First-principles data

| Crystal | Space group | Method | Volume [Å³/atom] |
|---|---|---|---|
| TeSe₂ | C2, no. 5 | r²SCAN+D3(BJ) | 28.9 |